Computed values

Formula	Space group	System	Functional	Remark	Result
TiW7	Im-3m	Mg_{Ti} defect, site fraction 1/4	DFT-r2SCAN	-	substitutional energy 2.82 eV
ordered Ga0.625Al0.375P0.625As0.375	Pm	O_{P} defect (site 5 of 5), site fraction 1/10	BEEF-vdW	doubtful: the moment doesn't fit the electron count, so bands are partly filled on this k-mesh	net spin magnetic moment per cell 0.873 Bohr magnetons; largest on-site spin moment 0.212 Bohr magnetons
NbWCrN3	Cm	Cr_{Nb}⁰ defect, supercell size: 24 atoms, reference: pure elements	DFT-HSE06	doubtful: it includes the strain energy of another functional's geometry	E_form 2.22 eV
VW4Si3	I4/mcm	-	DFT-HSE06	-	DOS within ~0.4 eV of E_F 0.388 states/eV per atom
CaZnSbH(11-20)	R-3m	10.8-Å-thick slab	DFT-r2SCAN	-	EA 3.20 eV
AuPd2InSn2	-	(10-10) slab, thickness t ≈ 12 Å (ordered-cell indices)	DFT-HSE06	-	workfunction 4.36 eV
ZrIrP	P-62m	(10-10) surface, 16.6 Å film	r2SCAN+SOC	-	workfunction 3.25 eV
kesterite CZTS	-	Ge_{Zn} defect, site fraction 1/4	DFT-r2SCAN	-	substitutional energy 2.57 eV
Cs2NiH4	I4/mmm	-	MACE-MPA-0 (machine-learned potential)	-	average volume per atom 24.0 Å³/atom
GeTiTe3	R-3	sheet, 1 layer	rMS-RPBEl	-	workfunction 4.50 eV
Rb2AcOsO6	Fm-3m	Ba substituting for Rb, 1 in 8	DFT-HSE06	doubtful: it includes the strain energy of another functional's geometry	substitutional energy -2.76 eV
ordered PbSe0.8Te0.2(100)	I4/mmm	8.7-Å-thick slab	BEEF-vdW	-	calculated min. direct gap 1.011 eV
fluorite-type cobalt disilicide	Fm-3m	-	HSEsol	-	DOS within ~0.4 eV of E_F 0.275 states/eV per atom
Ni3GeSi	P-6m2	-	r2SCAN+rVV10	-	ΔH_f -0.37 eV atom⁻¹
Ti2WCo3Ge3(010)	Amm2	5.2-Å-thick slab	DFT-HSE06	-	net magnetization 0.78 μB/atom
BaHfAs2O8	P-3	Ge substituting for As, 1 in 6	DFT-r2SCAN	-	net spin magnetic moment per cell 1 Bohr magnetons; largest on-site spin moment 0.500 Bohr magnetons
Ca4CuAg3Te4F4	I-42m	-	PET-MAD-S 1.6+D3(BJ) (machine-learned potential)	-	average volume per atom 20.1 Å³/atom
Ir2Rh3	P2_1/m	-	DFT-PBEsol	without LO-TO splitting	top zone-centre optical mode 230 cm⁻¹
NbTa2NiAl8	Fmmm	-	SevenNet-0 (machine-learned potential)	-	G_H 31.40 GPa; Hill-averaged Young's modulus 87.48 GPa; ω_max(Γ) of the simulation cell 375.0 cm⁻¹; Voigt-Reuss-Hill Poisson ratio ν_VRH 0.393; longitudinal wave velocity of the polycrystalline aggregate 5.260 km/s; transverse elastic wave velocity in the polycrystal 2.207 km/s
WTlOBr4	P-1	P_{O} defect, site fraction 1/4	DFT-HSE06	-	DOS within ~0.4 eV of E_F 0.302 states/eV per atom
Zr3NbN3(110)	Cmcm	12.6-Å-thick slab	DFT-PBEsol	-	DOS within ~0.2 eV of E_F 0.726 states/eV per atom
MoOI4	I4/m	-	DFT (LDA)	-	average volume per atom 27.3 Å³/atom
CdHgV2O6	P1	-	HSE06+D3(BJ)	doubtful	directionally averaged hole effective mass (harmonic mean) 0.479 mₑ
bcc tantalum(001)	-	4.9-Å-thick slab	HSEsol	-	DOS within ~0.2 eV of E_F 0.692 states/eV per atom
TiNb2Si2	P4/mbm	-	DFT-r2SCAN	-	ΔH_f -0.82 eV atom⁻¹
ordered HgSe0.5Te0.5(100)	Pmn2_1	6.7-Å-thick slab	DFT-HSE06	-	calculated band-gap energy 1.38 eV
Ta3Si	P1	Nb substituting for Ta (4-fold site), 1 in 24	BEEF-vdW	-	DOS within ~0.4 eV of E_F 0.667 states/eV per atom
Ba3ZrTa2O9	P4/mmm	-	AM05	-	DOS within ~0.4 eV of E_F 0.191 states/eV per atom
BaAg3In4	P4/mmm	-	WC	-	DOS within ~0.4 eV of E_F 0.442 states/eV per atom
MgF2	-	(110) film, about 10 Å thick, with Cl for the outermost F	HISS	-	E_vac − E_VBM 7.91 eV
MgPtGa3	I4mm	-	HSEsol	-	DOS within ~0.4 eV of E_F 0.278 states/eV per atom
ordered In0.6Ga0.4P0.8As0.2	I-4m2	Si_{As} defect, site fraction 1/5	mTASK	doubtful	net spin magnetic moment per cell 0.500 Bohr magnetons; largest on-site spin moment 0.071 Bohr magnetons